DFT results

At the r²SCAN+rVV10 level, InAsTe₃ (R3m) shows a volumetric mass density of 6.40 g/cm³ and a cohesive energy of 2.82 eV atom⁻¹.